DFT results

Task: estimate the GGA-PBE result for AcIr2B2 (Fddd).
Answer: magnetic moment 0.00 μ_B/atom